When Hf4SrSe8 [R-3m] is calculated with r2SCAN+rVV10, the electrons per atom (filled shells, Hf 5d) is 2.8, the electrons per atom (filled shells, Se 4p) is 4.6 and the band centre from the Fermi level (filled shells, Se 4p) is -4.01 eV.
When Cs2RuCl4F2 [I4/mmm] is calculated with r2SCAN+rVV10, the electrons per atom (filled shells, F 2p) is 5.5 and the band centre from the valence band top (filled shells, F 2p) is -4.60 eV.
We ran r2SCAN+rVV10 on C7H9NO2S [P1] and found that its electrons per atom (filled shells, C 2p) is 2.9, its band centre from the valence band top (filled shells, C 2p) is -3.94 eV, its electrons per atom (filled shells, H 1s) is 0.6, its band centre from the valence band top (filled shells, H 1s) is -5.15 eV, its electrons per atom (filled shells, O 2p) is 4.8 and its band centre from the valence band top (filled shells, O 2p) is -3.00 eV.
When Cu2GdCeO2Te2 [P4mm] is calculated with r2SCAN, the electrons per atom (filled shells, Te 5s) is 1.7, the band centre from the valence band top (filled shells, Te 5s) is -12.32 eV, the electrons per atom (filled shells, Te 5p) is 4.8 and the band centre from the valence band top (filled shells, Te 5p) is -3.85 eV.
We ran r2SCAN+rVV10 on CoGd6Cl10 [P-1] and found that its electrons per atom (filled shells, Cl 3p) is 5.4 and its band centre from the valence band top (filled shells, Cl 3p) is -5.84 eV.
We ran r2SCAN on AuCuPd2 [P4/mmm] and found that its electrons per atom (filled shells, Pd 4d) is 9.4, its band centre from the Fermi level (filled shells, Pd 4d) is -2.32 eV, its electrons per atom (filled shells, Cu 3d) is 9.8, its band centre from the Fermi level (filled shells, Cu 3d) is -2.05 eV, its electrons per atom (filled shells, Au 5d) is 9.7 and its band centre from the Fermi level (filled shells, Au 5d) is -4.26 eV.
We ran r2SCAN on NbZrAs [I4/mmm] and found that its electrons per atom (filled shells, Zr 4d) is 3.2, its band centre from the Fermi level (filled shells, Zr 4d) is -2.62 eV, its electrons per atom (filled shells, Nb 4d) is 4.3, its band centre from the Fermi level (filled shells, Nb 4d) is -2.61 eV, its electrons per atom (filled shells, As 4s) is 1.4 and its band centre from the Fermi level (filled shells, As 4s) is -12.42 eV.
We ran r2SCAN+U on FeCoF4 [P2_1/c] and found that its electrons per atom (filled shells, Co 3d) is 7.1, its band centre from the valence band top (filled shells, Co 3d) is -3.32 eV, its electrons per atom (filled shells, Fe 3d) is 6.1, its band centre from the valence band top (filled shells, Fe 3d) is -3.19 eV, its electrons per atom (filled shells, F 2p) is 5.7 and its band centre from the valence band top (filled shells, F 2p) is -5.40 eV.
When InCeOSe2 [P4/nmm] is calculated with r2SCAN, the electrons per atom (filled shells, In 5p) is 1.1, the band centre from the Fermi level (filled shells, In 5p) is -3.90 eV, the electrons per atom (filled shells, O 2p) is 4.7, the band centre from the Fermi level (filled shells, O 2p) is -4.36 eV, the electrons per atom (filled shells, Se 4p) is 4.5 and the band centre from the Fermi level (filled shells, Se 4p) is -3.02 eV.
When Bi2PdBa7O2 [I4/mmm] is calculated with r2SCAN+rVV10, the electrons per atom (filled shells, Ba 5p) is 5.9, the band centre from the Fermi level (filled shells, Ba 5p) is -14.47 eV, the electrons per atom (filled shells, Pd 4d) is 9.7, the band centre from the Fermi level (filled shells, Pd 4d) is -2.34 eV, the electrons per atom (filled shells, Bi 6s) is 1.8 and the band centre from the Fermi level (filled shells, Bi 6s) is -10.52 eV.
When AgMnY2C [P4/mmm] is calculated with r2SCAN, the electrons per atom (filled shells, C 2p) is 3.5 and the band centre from the Fermi level (filled shells, C 2p) is -2.76 eV.
We ran r2SCAN on ZnCuSrGe2 [I-4m2] and found that its electrons per atom (filled shells, Ge 4p) is 3.7 and its band centre from the Fermi level (filled shells, Ge 4p) is -2.93 eV.